Simulation summary

Crystal; Space group; Functional; Remark; Net magnetic moment [μB/atom]
α-SnS; Pnma, orthorhombic; DFT-r2SCAN; -; 0.00
Cs₂Li₃InS₄; P4₂22, tetragonal; DFT-r2SCAN; -; 0.00
ZrNi₂Cu₂Al₈; Fmmm, orthorhombic; DFT-r2SCAN; -; 0.00
BaLu₂Te₄; Pnma, orthorhombic; r2SCAN+rVV10; -; 0.00
BaSi₇N₁₀; Pc, monoclinic; DFT-r2SCAN; -; 0.00
Th₂CN; I4₁/amd, tetragonal; DFT-PBE; -; 0.00
MnHfN2; P2/c; DFT-r2SCAN; -; 0.00
W₄MoC₅; Amm2, orthorhombic; DFT-r2SCAN; -; 0.00
PbSi₂O₆; P4₂/mnm, tetragonal; r2SCAN+rVV10; -; 0.00
1H-CaAlSi; P6̄m2, hexagonal; DFT-PBE; -; 0.00
Mg2Pt2BiSb; I-42d; DFT-r2SCAN; -; 0.00
La₂SF₄; R3̄m, rhombohedral; DFT-r2SCAN; -; 0.00
PtBe₅; F4̄3m, cubic; r2SCAN+rVV10; -; 0.00
Ca₃PCl₃; Pm3̄m, cubic; r2SCAN+rVV10; -; 0.00
SrRu₂Si₂; I4/mmm, tetragonal; DFT-r2SCAN; -; 0.00
EuO(OH); P21/m; DFT-r2SCAN; the magnetic order is undecided; 1.50
Pb2MgWO6; Fm-3m; DFT-r2SCAN; -; 0.00
NiBe; Pm3̄m, cubic; DFT-r2SCAN; -; 0.00
LaPtGa; Pnma; DFT-r2SCAN; -; 0.00
Ta₂NbPb; P4/nmm, tetragonal; r2SCAN+rVV10; -; 0.00
LaCuSe₂; P2₁/c, monoclinic; DFT-r2SCAN; -; 0.00
Ra₃BiBO₃; P6₃/mmc, hexagonal; r2SCAN+rVV10; -; 0.00
ThNi₂; P4/nmm, tetragonal; DFT-PBE; -; 0.00
NbOCl3; Cc; r2SCAN+rVV10; -; 0.00
NaGaF₄; Cmcm, orthorhombic; DFT-r2SCAN; -; 0.00
YBi2MnO8; C2/m; DFT-r2SCAN; -; 0.00
LaRuGe; P4/nmm, tetragonal; DFT-PBE; -; 0.00
clinopyroxene CaZnGe2O6; C2/c; DFT-r2SCAN; -; 0.00
Zn₃In₂Se₆; R3, rhombohedral; r2SCAN+rVV10; -; 0.00
TlBi2O4Cl; P4/mmm; r2SCAN+rVV10; -; 0.00
Hf₂Si₂TeS; P4mm, tetragonal; r2SCAN+rVV10; -; 0.00
HfSn(PO₄)₂; C2/c, monoclinic; DFT-r2SCAN; -; 0.00